First-principles data

## gallium nitride, nearest-neighbor Li_{Ga}–Al_{Ga} pair, charge 0, spin 1, about C1 symmetry, nucleus: N with 3 Ga at 1.95 Å and 1 Li at 2.32 Å, with the most spin, mean of 2 alike
DD-PBE0 on HSE06 geometries results
isotropic hyperfine parameter A_iso of ¹⁴N: 11.8 MHz
dipolar hyperfine coupling T of ¹⁴N (A∥ = A_iso + 2T): 16.7 MHz
¹⁴N quadrupole coupling constant e²qQ/h: 3.92 MHz
atomic spin population (Voronoi partitioning): 0.720 electrons

## aluminum nitride, nearest-neighbor N_{i}–Si_{Al} pair, charge -1, spin 1/2, about C1 symmetry, nucleus: N with 1 Si at 1.82 Å and 3 Al at 1.89 to 1.90 Å, 1.82 Å from the atom with the most spin, mean of 2 alike
DD-PBE0 on HSE06 geometries results
remark: this charge is never the stable one
isotropic hyperfine parameter A_iso of ¹⁴N: 45.7 MHz
dipolar hyperfine coupling T of ¹⁴N (A∥ = A_iso + 2T): 3.11 MHz
¹⁴N quadrupole coupling constant e²qQ/h: 0.85 MHz
atomic spin population (Voronoi partitioning): 0.079 electrons

## beta-Si3N4 (space group P63/m), Rh on Si's site, charge -1, spin 1, about C1 symmetry, nucleus: N with 2 Si at 1.66 Å and 1 Rh at 1.99 Å, 1.99 Å from the atom with the most spin
PBEsol on HSE06 geometries results
isotropic hyperfine parameter A_iso of ¹⁴N: 5.01 MHz
dipolar hyperfine coupling T of ¹⁴N (A∥ = A_iso + 2T): 2.86 MHz
¹⁴N quadrupole coupling constant e²qQ/h: -1.52 MHz
atomic spin population (Voronoi partitioning): 0.143 electrons

## β-gallium oxide (space group #12), nearest-neighbor N_{O}–Li_{Ga} pair, charge 0, spin 1/2, on the O site with 3 Ga at a mean 1.91 Å and the Ga site with 6 O at a mean 2.00 Å, about C1 symmetry, nucleus: N with 1 O at 1.36 Å and 2 Ga at 1.94 to 2.11 Å, part of the defect and with the most spin
PBEsol on HSE06 geometries results
isotropic hyperfine parameter A_iso of ¹⁴N: 23.8 MHz
dipolar hyperfine coupling T of ¹⁴N (A∥ = A_iso + 2T): 34.0 MHz
¹⁴N quadrupole coupling constant e²qQ/h: -4.61 MHz
atomic spin population (Voronoi partitioning): 0.655 electrons

## c-boron nitride, nearest-neighbor Mg_{B}–C_{N} pair, charge +1, spin 1/2, about C1 symmetry, nucleus: N with 4 B at 1.55 to 1.58 Å, 2.39 Å from the atom with the most spin
r2SCAN on HSE06 geometries results
remark: probably depends on the cell's size; in a test radical the isotropic part was over 25% off the all-electron value
isotropic hyperfine parameter A_iso of ¹⁴N: 4.71 MHz
dipolar hyperfine coupling T of ¹⁴N (A∥ = A_iso + 2T): 3.11 MHz

## monoclinic zirconia (space group #14), nearest-neighbor N_{O}–Al_{Zr} pair, charge +3, spin 1/2, on the O site with 3 Zr at a mean 2.09 Å, about C1 symmetry, nucleus: N with 2 O at 1.30 to 1.35 Å, 1 Al at 1.92 Å and 1 Zr at 2.86 Å, part of the defect and with the most spin
r2SCAN on HSE06 geometries results
remark: in a test radical the isotropic part was over 25% off the all-electron value
isotropic hyperfine parameter A_iso of ¹⁴N: 50.9 MHz
dipolar hyperfine coupling T of ¹⁴N (A∥ = A_iso + 2T): 33.7 MHz

## disilicon dinitride oxide (space group #36), nearest-neighbor F_{O}–Al_{Si} pair, charge -1, spin 1/2, about C1 symmetry, nucleus: N with 3 Si at 1.72 to 1.75 Å, 1.75 Å from the atom with the most spin
r2SCAN on HSE06 geometries results
remark: this charge is never the stable one; in a test radical the isotropic part was over 25% off the all-electron value
isotropic hyperfine parameter A_iso of ¹⁴N: 9.11 MHz
dipolar hyperfine coupling T of ¹⁴N (A∥ = A_iso + 2T): 1.10 MHz

## bixbyite indium oxide (space group #206), nearest-neighbor N_{O}–Mg_{In} pair, charge +2, spin 1, on the In site with 6 O at a mean 2.19 Å, about C1 symmetry, nucleus: N with 1 O at 1.26 Å, 1 Mg at 2.33 Å and 2 In at 2.51 to 2.55 Å, part of the defect and with the most spin
r2SCAN on HSE06 geometries results
remark: in a test radical the isotropic part was over 25% off the all-electron value
isotropic hyperfine parameter A_iso of ¹⁴N: 36.0 MHz
dipolar hyperfine coupling T of ¹⁴N (A∥ = A_iso + 2T): -17.4 MHz

## carbon (space group #227), nearest-neighbor N_{C}–As_{C} pair, charge +1, spin 1/2, about Cs symmetry, nucleus: N with 2 C at 1.44 Å and 1 As at 1.71 Å, part of the defect, 2.05 Å from the atom with the most spin
r2SCAN on HSE06 geometries results
remark: in a test radical the isotropic part was over 25% off the all-electron value
isotropic hyperfine parameter A_iso of ¹⁴N: 99.7 MHz
dipolar hyperfine coupling T of ¹⁴N (A∥ = A_iso + 2T): 8.96 MHz